When K$_{2}$AgAs (Cmcm) is calculated with r²SCAN+rVV10, the field gradient Vzz (As) is -6.84 ×10²¹ V/m², the field gradient's asymmetry (As) is 0.72, the quadrupole coupling size (As) is 51.4 MHz and the highest NQR line (As) is 27.8 MHz.
We ran r²SCAN on TiNbSn (P6$_{3}$/mmc) and found that its field gradient Vzz (Ti) is 2.66 ×10²¹ V/m², its field gradient's asymmetry (Ti) is 0.00, its quadrupole coupling size (Ti) is 15.9 MHz, its highest NQR line (Ti) is 3.41 MHz, its field gradient Vzz (Nb) is -4.83 ×10²¹ V/m² and its field gradient's asymmetry (Nb) is 0.00.
We ran r²SCAN on Ra$_{2}$ZnN$_{2}$ (I4/mmm) and found that its field gradient Vzz (N) is 2.29 ×10²¹ V/m², its field gradient's asymmetry (N) is 0.00, its quadrupole coupling size (N) is 1.13 MHz and its highest NQR line (N) is 0.849 MHz.
We ran r²SCAN on CsSnSbF$_{6}$ (P3) and found that its field gradient Vzz (Sb) is -35.4 ×10²¹ V/m², its field gradient's asymmetry (Sb) is 0.00, its quadrupole coupling size (Sb) is 465 MHz and its highest NQR line (Sb) is 139 MHz.
We ran r²SCAN on V2Ni9Cu (P4/mmm) and found that its field gradient Vzz (V) is 0.27 ×10²¹ V/m², its field gradient's asymmetry (V) is 0.00, its quadrupole coupling size (V) is 0.336 MHz, its highest NQR line (V) is 0.072 MHz, its field gradient Vzz (Cu) is 0.40 ×10²¹ V/m² and its field gradient's asymmetry (Cu) is 0.00.
We ran r²SCAN on NpSi (Pnma) and found that its field gradient Vzz (Si) is -3.10 ×10²¹ V/m² and its field gradient's asymmetry (Si) is 0.79.
We ran r²SCAN on Ba2PdGa7 (P-4m2) and found that its field gradient Vzz (Ba) is 1.74 ×10²¹ V/m², its field gradient's asymmetry (Ba) is 0.90, its quadrupole coupling size (Ba) is 9.94 MHz, its highest NQR line (Ba) is 5.60 MHz, its field gradient Vzz (Pd) is 3.79 ×10²¹ V/m² and its field gradient's asymmetry (Pd) is 0.00.
We ran r²SCAN+rVV10 on Ba$_{3}$LaInS$_{6}$ (R$\bar{3}$c) and found that its field gradient Vzz (Ba) is 4.74 ×10²¹ V/m², its field gradient's asymmetry (Ba) is 0.47, its quadrupole coupling size (Ba) is 27.1 MHz, its highest NQR line (Ba) is 14.0 MHz, its field gradient Vzz (La) is -14.1 ×10²¹ V/m² and its field gradient's asymmetry (La) is 0.00.